{"compound": "bare Ru(0001) versus hydroxylated monoclinic HfO2(-111), with 2.3 terminal OH and 2.3 bridging OH per nm²", "system": "initial uptake of RuO4 with no inhibitor, precursor partial pressure 10 Pa", "method": "transition-state theory on r²SCAN+rVV10 (no better than guessing on published processes)", "remark": "this method missed its lab check on sticking probabilities; first steps on ideal surfaces, not a film's selectivity; the limits are for a further step that takes 1 s or no time; this approach missed its lab check on selectivity; uptake on Ru(0001) may be too high; uptake on crystalline HfO2 may be too low", "lower limit of log10 of the uptake rate on Ru(0001) over that on crystalline HfO2 (150 °C)": 0.0, "lower limit of log10 of the uptake rate on Ru(0001) over that on crystalline HfO2 (250 °C)": 0.0, "lower limit of log10 of the uptake rate on Ru(0001) over that on crystalline HfO2 (350 °C)": 2.1, "upper limit of log10 of the uptake rate on Ru(0001) over that on crystalline HfO2 (150 °C)": 6.2, "upper limit of log10 of the uptake rate on Ru(0001) over that on crystalline HfO2 (250 °C)": 8.4, "upper limit of log10 of the uptake rate on Ru(0001) over that on crystalline HfO2 (350 °C)": 9.9}